DFT results

formula; space group; functional; remark; highest phonon wavenumber at q = 0 (without LO–TO splitting) [cm^-1]
MoIr3; P63/mmc; r²SCAN; without LO-TO splitting; 216